First-principles data

Formula  Space group  System  Functional  Remark  Result  experimental value
LiMgFeO3  Imm2, #44  +1.5% axial strain in the [001] direction  LDA+U  -  largest on-site spin moment 4.114 Bohr magnetons  -
TlMnF3  Pm-3m, #221  -  LDA+U  -  largest on-site spin moment 4.513 Bohr magnetons  ordered moment 4.9 μB (cubic perovskite, for Mn, 4.2 K, neutron diffraction)
MnZnF4  P-1, #2  -  r²SCANh  not the ground state  largest on-site spin moment 4.450 Bohr magnetons  -
TiCu3  Pm-3m, #221  -  HSE06 hybrid DFT  -  largest on-site spin moment 1.498 Bohr magnetons  -
PuAl3  Pm-3m, #221  ε_biax = +4.5% in the (001) plane, all other strains zero  rVV10  doubtful: the result may have an error that comes from the set-up or the analysis  largest on-site spin moment 4.971 Bohr magnetons  -
MgNi2Cl6  C2/m  -  r2SCAN meta-GGA  -  largest on-site spin moment 1.605 Bohr magnetons  -
Rb2MnBr4  I4/mmm, #139  -  DFT-LDA  not the ground state  largest on-site spin moment 4.218 Bohr magnetons; MAE (positive for easy axis) -0.016 meV per atom; K_MCA (> 0 for an easy axis) -0.081 MJ/m³; local orbital moment on the most magnetic species 0.016 Bohr magnetons  -
TiNb2MoO6  R3  on the lattice of TiV2MoO6  HSE06 hybrid DFT  -  largest on-site spin moment 0.884 Bohr magnetons  -
Rb2CuCrCl6  P-3m1, #164  up-up-down spin configuration  ωB97X  -  largest on-site spin moment 2.898 Bohr magnetons; energy relative to the ferromagnetically initialized state 0.250 meV per Cr atom  -
V4Zn2O9  P1, #1  -  r2SCAN meta-GGA  -  largest on-site spin moment 1.750 Bohr magnetons  -
BaCr2O5  Pmmn, #59  +3% axial strain in the [001] direction  r²SCAN+rVV10  doubtful: the result may have an error that comes from the set-up or the analysis  largest on-site spin moment 1.590 Bohr magnetons  -
Ba3MnO4  R-3c, #167  -  r2SCAN meta-GGA  -  largest on-site spin moment 2.796 Bohr magnetons  -